First-principles data

formula  symmetry  functional  enthalpy of formation [eV per atom]  experiment
tantalum rhodium boride (Ta7Rh6B8)  No. 175  r²SCAN  -0.71  -
In3GeO6  No. 206  r²SCAN+rVV10  -1.72  -
lithium palladium beryllium silicide (Li3Pd4Be16Si)  No. 215  r²SCAN  -0.31  -
Cu2SnSiS4  P31  HSE06  -0.53  -
PdTe2 (palladium ditelluride)  No. 205  r²SCAN  -0.30  PdTe2 (P-3m1): formation enthalpy -0.2617 eV/atom (298.15 K, solution calorimetry)
HfNb12O29  I-4m2  r²SCAN  -2.85  -
zinc scandium nitride (ZnSc7N8)  No. 225  r²SCAN  -1.80  -
Cs2SnBr2F4  No. 139  r²SCAN  -2.45  -
SnP (tin monophosphide)  No. 164  r²SCAN  0.01  -
thorium protactinium oxide (Th2Pa2O9)  No. 164  r²SCAN  -4.00  -
LaInBi2  P21/m  r²SCAN  -0.69  -
cesium hafnium selenide (Cs4HfSe4)  No. 218  r²SCAN+rVV10  -1.56  -
DyNiSb2  P4/nmm  r²SCAN  -0.75  -
Al6TeO12  No. 148  HSE06  -2.66  -
zinc scandium titanium nitride (ZnSc8Ti9N18)  No. 123  r²SCAN  -1.90  -
Mn2N (dimanganese nitride)  No. 136  r²SCAN  -0.49  -